Computed values

1. wadeite-type Rb2HfSi3O9: r2SCAN, harmonic lowest optical phonon at Γ (negative if imaginary) by r2SCAN 65 cm⁻¹, highest phonon at Γ without the LO shift by r2SCAN 1167 cm⁻¹, lowest phonon among the waves that double the cell (negative if imaginary) by r2SCAN 32 cm⁻¹, most imaginary phonon (negative, or 0 if there is none) by r2SCAN 0 cm⁻¹, top of the phonon spectrum by r2SCAN 1167 cm⁻¹, mean phonon frequency by r2SCAN 437 cm⁻¹
2. FeSi-type RuGe, element: Ge: r2SCAN, harmonic lowest optical phonon at Γ (negative if imaginary) by r2SCAN 120 cm⁻¹, highest phonon at Γ without the LO shift by r2SCAN 298 cm⁻¹, lowest phonon among the waves that double the cell (negative if imaginary) by r2SCAN 96 cm⁻¹, most imaginary phonon (negative, or 0 if there is none) by r2SCAN 0 cm⁻¹, top of the phonon spectrum by r2SCAN 314 cm⁻¹, mean phonon frequency by r2SCAN 193 cm⁻¹